First-principles data

Zn2SnO4 (P4122) doped to 1.5×10²¹ cm⁻³ with Mo on the Sn sublattice (12.5% of sites), neutral dopants arranged periodically, fixed undoped r2SCAN cell, without spin-orbit interaction
functional: r2SCAN
remark: not checked against measurements
mean energy of the minority-spin Mo d level in the conduction band (above the valence band edge): 4.00 eV
bottom of the minority-spin Mo d level in the conduction band (above the valence band edge): 3.45 eV
top of the minority-spin Mo d level in the conduction band (above the valence band edge): 4.61 eV
filling of the minority-spin Mo d level in the conduction band: 0.0 %
share on Mo of the minority-spin Mo d level in the conduction band: 68 %